First-principles data

Calculations on Ti-for-Ru substitution at the Σ5 (310)[001] symmetric tilt grain boundary in RuAl of CsCl type (segregation site: most open Ru, boundary area per solute atom = 0.84 nm²) with r²SCAN (remark: not checked against measurements) yield an energy change on moving the solute from a substitutional site in bulk RuAl to the segregation site of -1.50 eV. With r2SCAN+rVV10, we obtain for an unsupported (112̄0) nanosheet of 10 cation layers taken from the wurtzite polymorph of GaN (P6_3mc) (with 1 adsorbed HF per face in a 29 Å² surface unit cell) (remark: not checked against measurements; sensitive to the arrangement of H; the k-mesh can miss a band edge) an electron affinity E_vac − E_C (bulk E_C, avg. of both faces) of 4.73 eV. Calculations on an O atom (neighbours Ga at 1.80 Å (which has 3 O), Ga at 1.86 Å (4 O), Zn at 2.01 Å (4 O); 2.18 Å from the defect) at an O vacancy (charge +2; the missing O was bonded to 1 In, 1 Ga and 1 Zn; nearest metals Zn at 1.9 Å, In at 2.2 Å, Ga at 2.5 Å, Ga at 3.2 Å and Ga at 3.3 Å) in InGaZnO₄ in a low-density amorphous state at 4.75 g/cm³ with r2SCAN with a full core hole (remark: such values missed their lab check; a learned potential made the glass) yield a chemical shift of the O K absorption edge onset vs. the same atom with the defect absent of 0.20 eV and an O K-edge XAS centroid shift vs. the same atom in the defect-free structure of 0.01 eV. With RPBE//rev-vdW-DF2, we obtain for the reaction BO* → B* + O* on Ir(211) (remark: not checked against measurements) an energy change of the surface reaction, each species adsorbed on its own of 0.14 eV. With PBE0-D3(BJ), we obtain for gaseous MgCp2 a dipole moment of 0.01 D, an E(HOMO) of -6.36 eV, a calculated H-L gap of 6.09 eV, a vibrational zero-point energy of 439.6 kJ mol⁻¹, a S°_298 of 390 J/(mol K) and a harmonic frequency of the strongest IR band of 797 1/cm. Calculations on B on Ga's site at the coherent twin boundary on (111) in GaAs [F-43m] (a rotation twin, charge 0) with r2SCAN (VASP) (remark: not checked against measurements; no larger than its uncertainty) yield a change in the fault energy per 1% of sites (of the Ga sites, estimated for a dilute random solution) of 0.0 mJ/m². With r²SCAN, we obtain for (Gd, Ta)-codoped t-HfO₂ (P42/nmc) with dopants on 12.5% and 12.5% of cation sites, respectively (zero external stress, random alloy modelled by one Hf₂₄Gd₄Ta₄O₆₄ SQS) (remark: the same calculation in r2SCAN+rVV10 missed its lab check; the tetragonal cell is distorted, and is tetragonal only on average) a mean static k value at fixed strain of 29.4, a smallest principal static relative permittivity, strain-clamped of 19.1, an intermediate principal value of the clamped static dielectric tensor of 30.3 and a maximum principal value of the clamped static dielectric tensor (constant strain) of 38.7. With GGA-PBEsol, we obtain for Cu on Al's site in α-Al2O3 [R-3c] (neutral, 2 unpaired electrons) an on-site spring constant k_min of copper in the most compliant direction of 18.1 eV/Å², an intermediate principal on-site spring constant k_mid of copper of 21.2 eV/Å² and a largest eigenvalue of the on-site force-constant matrix of Cu of 21.2 eV/Å². With r²SCAN, we obtain for an O atom (bonded to 2 In and 1 Zn; 3.15 Å from the defect) at an O vacancy holding two H (charge 0; as two H on metals; the missing O was bonded to 4 In; nearest metals In at 2.1 Å, In at 2.2 Å, In at 2.6 Å, In at 2.6 Å and In at 3.3 Å) in non-crystalline In–Ga–Zn oxide with [In]:[Ga]:[Zn] = 4:2:3 (remark: such values missed their lab check; a learned potential made the glass) a ¹⁷O quadrupolar coupling constant C_Q of 4.79 MHz and an asymmetry parameter η of the electric field gradient tensor of 0.69. With a mean-field microkinetic model on rev-vdW-DF2 (worse than guessing on published processes), we obtain for Mo deposition on an Mo(110) substrate by thermal ALD with sequential exposures to Mo(CO)₆ and then CH₃CH(CH₃)OH (doses: 10 Pa for 2 s then 100 Pa for 10 s, with 5 s purges) (remark: this model missed its lab check; the model has no sink for the precursor's carbon, so any that stays limits growth; saturation is unsure, as dense layers rebuild the surface; unlimited, CVD-like growth from an endless supply of gas, with solid C favoured) a net Mo growth per cycle at 200 °C of 60 atoms/nm² and a net Mo growth per cycle at 400 °C of 1700 atoms/nm². With LAK on r2SCAN geometries, we obtain for an O atom (bonded to 2 In, 1 Ga and 1 Zn; 3.84 Å from the defect) at an O vacancy (charge 0; the missing O was bonded to 2 In and 1 Zn; nearest metals In at 2.0 Å, Zn at 2.1 Å, In at 2.6 Å, In at 2.7 Å and Ga at 3.4 Å) in non-crystalline In–Ga–Zn oxide with [In]:[Ga]:[Zn] = 3:1:1 (remark: such values missed their lab check; a learned potential made the glass; it may ionize in a larger cell) a ¹⁷O quadrupolar coupling constant C_Q of -2.28 MHz. With HSE, we obtain for beryllium- and tin-codoped wurtzite GaN, with 4.17% and 4.17% of cation sites occupied, respectively (zero external stress, random alloy modelled by one Ga₄₄Be₂Sn₂N₄₈ SQS) (remark: not checked against measurements) a lattice parameter a of 3.183 Å and a lattice parameter c of 5.173 Å. With BEEF-vdW on rescaled rev-vdW-DF2 geometries, we obtain for Cl in place of one Si atom 4.5 Å below the Si-terminated hexagonal MoSi2(10-11) surface (remark: the same calculation in rev-vdW-DF2 missed its lab check on pure metals) an incorporation energy of Cl in place of Si (Cl supplied by gaseous HCl minus ½ H₂, displaced atom going to crystalline Si) of 4.54 eV. With r2SCAN+rVV10, we obtain for an O vacancy near the interface of GeO2 on Ge(001) (1.9 Å into the amorphous GeO2 from interface 1, total charge 0, reaction: Ge-Ge + H2 → Ge-H + H-Ge) (remark: one path at one site in one model; not checked against measurements) an energy change from the isolated neutral site and gaseous H₂ to the initial state of 0.06 eV, an energy of the transition state with respect to the neutral site plus free H₂ of 2.28 eV and an energy of the final state with respect to the neutral site plus free H₂ of 0.57 eV. With HSE06 on r2SCAN+rVV10 geometries, we obtain for Pca2₁ Hf₀.₅Zr₀.₅O₂ with 3.12% Zn on cation sites, compensated by vacancies on 1.56% of O sites (zero external stress, random alloy modelled by one Zr₁₆Hf₁₅ZnO₆₃ SQS) (remark: not checked against measurements) a calculated E_gap (counting any defect levels) of 5.1 eV. Calculations on an H atom (neighbours Ga at 1.91 Å (which has 4 O), In at 2.43 Å (4 O); nearest O at 2.13 and 2.41 Å) with the most spin in its sphere at interstitial H (charge 0; as H on metal; nearest metals Ga at 1.9 Å, In at 2.4 Å, In at 2.5 Å, In at 2.6 Å and Ga at 2.9 Å) in non-crystalline In–Ga–Zn oxide with [In]:[Ga]:[Zn] = 3:2:1 with LAK on r2SCAN geometries (remark: a learned potential made the glass; this form is never the stable one in HSE06) yield a Fermi contact term of the ¹H hyperfine interaction of 1050 MHz, a principal ¹H hyperfine coupling constant of least magnitude of 1044 MHz, an intermediate-magnitude principal value of the ¹H hyperfine tensor of 1049 MHz and a principal hyperfine parameter A_ii of ¹H (largest in magnitude) of 1055 MHz.